Simulation summary

Compound & Symmetry & System & Functional & B0 [GPa] & experiment \\
\hline
ordered Zr0.2Ti0.8S2 & No. 164 & - & r²SCAN+D3(BJ) & 42 & - \\
U2Zr & No. 191 & - & PET-MAD-S 1.6 (machine-learned potential) & 98 & - \\
Ta5VRhSb & No. 25 & - & SevenNet-l3i5 (machine-learned potential) & 183 & - \\
Sc4AsTe4 & No. 12 & - & r²SCAN & 52 & - \\
BaCaScNbO6 & No. 146 & - & SevenNet-0 (machine-learned potential) & 132 & - \\
Au & Cmcm & - & BEEF-vdW & 114 & Au (Fm-3m): bulk modulus 173.2 GPa (300 K) \\
SbI3 & No. 162 & - & LDA & 13 & - \\
Ti8NiCd3 & P4/mmm & - & PET-OMat-S (machine-learned potential) & 91 & - \\
NbCo3Al2 & P4/mmm & - & GGA-PBEsol & 206 & - \\
Pt2AgIn4 & No. 166 & - & MACE-MPA-0 (machine-learned potential) & 65 & - \\
HfTiCo2Ge4 & No. 99 & - & HSE & 144 & - \\
Ba4Pd & Pm-3m & on the lattice of Ba4Ni & LDA & 31 & - \\
MgZn3W4S16 & No. 5 & - & PET-MAD-S 1.6 (machine-learned potential) & 26 & - \\
Sc4AsTeSeS & No. 74 & Imma order with 100% unlike pairs & LDA & 97 & - \\
CuIn3As2S2 & No. 115 & - & r²SCAN & 64 & - \\
La2PdPtGa4Al8 & No. 139 & - & HSE & 97 & - \\
Cu2AlInO4 & No. 166 & - & CAM-B3LYP & 157 & - \\
CdClI & No. 12 & - & rev-vdW-DF2 & 19 & - \\
TaMnAl2 & No. 123 & - & PET-OMat-S (machine-learned potential) & 135 & - \\
InAl7As7Sb & No. 8 & - & PET-OMat-S (machine-learned potential) & 62 & - \\
GaAlBP3 & No. 8 & on the lattice of GaAlBAs3 & GGA-PBEsol & 57 & - \\
TaMoCo4 & No. 164 & - & GGA-PBEsol & 275 & - \\
VNiGa & No. 194 & - & r²SCAN & 187 & - \\
RhPt5 & Cmmm & on the lattice of RhRu5 & PET-OMat-S (machine-learned potential) & 406 & - \\
Pb2V3O8 & No. 12 & - & SevenNet-l3i5 (machine-learned potential) & 78 & - \\
C5H13Cl3N2Mg & No. 4 & - & SevenNet-0+D3(BJ) (machine-learned potential) & 15 & - \\
CsGeBiCl6 & No. 149 & on the lattice of CsGeBiBr6 & PET-OMAD-S (machine-learned potential) & 5 & - \\
Y4Ag2ZnGa & No. 166 & - & PET-OMat-S (machine-learned potential) & 62 & - \\
Sc2SSe2 & No. 12 & - & PET-MAD-S 1.6 (machine-learned potential) & 52 & - \\
CoCuAl2 & No. 44 & - & MACE-MPA-0 (machine-learned potential) & 128 & - \\
Ni4ZnGaN2 & P-6m2 & - & r²SCAN & 170 & - \\
InAlPBi & No. 156 & - & r²SCAN & 51 & - \\